1. gas-phase reaction SbH3 + H2O → SbH2(OH) + H2: r2SCAN-D4//PBE0-D3(BJ) (remark: not checked against measurements; the barrier from the reactants' complex may be much higher) single-step enthalpy of the transition state relative to separated reactants at 298 K 150.5 kJ mol⁻¹
2. gas-phase reaction GaMe2(NEtMe) → GaHMe2 + MeN=CHMe: CCSD(T)//PBE0-D3(BJ) (remark: not checked against measurements) enthalpy of activation at 298 K (one step) 151.2 kJ mol⁻¹
3. the gas-phase abstraction Ru(C2H5)Cp(CO)2 + CH3 → Ru(C2H4)Cp(CO)2 + CH4: ωB97M-V//ωB97X-D3(BJ) (remark: this method missed its lab check on activation energies) doublet TS enthalpy relative to isolated reactants (T = 298 K) 42.8 kJ mol⁻¹
4. gas-phase oxidative addition Rh(C2H4)2(acac) + SiH4 → RhH(C2H4)2(SiH3)(acac), acac: acetylacetonate: ωB97M-V//ωB97X-D3(BJ) (remark: this method missed its lab check on activation energies) H(TS) − H(separated reactants) at 298 K on the singlet (S = 0) surface 24.2 kJ mol⁻¹